With DFT-r2SCAN, we obtain for Bi<sub>2</sub>SnNi<sub>3</sub> (space group P6<sub>3</sub>/mmc) a formation energy of -0.01 eV/atom.
Calculations on Al<sub>2</sub>Pt<sub>6</sub>MnCa (space group I4/mmm) with DFT-r2SCAN yield a crystal density of 13.21 g/cc, an E<sub>hull</sub> (compound itself excluded from the hull) of 234 meV atom⁻¹, a cohesive energy of the solid of 5.39 eV/atom and a density of states at the Fermi level of 0.29 per eV per atom.
With DFT-r2SCAN, we obtain for a MoYN<sub>2</sub>(012) slab (space group Pnma) a work function of 3.66 eV.
With r²SCAN+rVV10, we obtain for Na2Zr8N9 (space group R-3m) a net magnetization of 0.00 Bohr magnetons per atom.
Calculations on the (112) surface of Ac4Cu2Te3 (space group C2/m) with DFT-r2SCAN yield a work function of 2.85 eV.
With DFT-r2SCAN, we obtain for UZnO<sub>4</sub> (space group Pbcn) a bulk modulus B<sub>0</sub> of 138 GPa.
With DFT-r2SCAN, we obtain for a SnRu<sub>2</sub>LaN(131) slab (space group Cmcm) a surface formation energy of 1.36 J/m2.
Calculations on a tetragonal Ni<sub>2</sub>BaAs<sub>2</sub>(102) slab (space group I4/mmm) (no spin) with DFT-r2SCAN yield a surface formation energy of 0.69 J/m2.